Simulation summary

compound  space group  case  functional  remark  result
rhombohedral Pb3SnHgS5  R3m, #160  -  r2SCAN  -  effective mass of electrons 0.30 m₀
rhombohedral TaCrW2C3  R3m, #160  pressure: 9 GPa  PET-MAD-S 1.6 (machine-learned potential)  -  volume per atom 10.6 Å^3/atom
tetragonal LiSr2AuO4  P4/mmm, #123  -  vdW-DF-C09  -  isotropic shear modulus μ (Hill approximation) 56.23 GPa; Young's modulus E in the Hill approximation 141.9 GPa; second-order elastic constant C11 245.4 GPa; second-order elastic constant C12 54.06 GPa; second-order elastic constant C13 34.95 GPa
tetragonal AuAg  I41/amd, #141  Fddd symmetry before relaxation  BEEF-vdW  -  electronic DOS in a window of about ±0.2 eV centered on the Fermi energy 0.267 states/eV per atom; mean carrier speed at the Fermi energy 12.03 10⁵ m/s; isotropic shear modulus μ (Hill approximation) 24.62 GPa; Young's modulus E in the Hill approximation 68.00 GPa; second-order elastic constant C11 114.4 GPa; second-order elastic constant C12 82.43 GPa
triclinic magnesium pyrovanadate (Mg2V2O7)  P-1, #2  (001) in-plane biaxial strain of -1.5%  M06-SX  -  calculated energy gap 5.33 eV
cubic V6RuCo  Pm-3, #200  -0.5% strain applied along the [001] axis  PET-OMat-S (machine-learned potential)  -  strain energy 0.332 meV/atom; longitudinal stress in uniaxial tension (+) or compression (−) -1.618 GPa
hexagonal Rh5Pt  P-62m, #189  -  r2SCAN+SOC  -  formation energy 0.04 eV per atom
orthorhombic Ti2CoAl3  Cmmm, #65  -  r2SCAN  doubtful  formation energy -0.41 eV per atom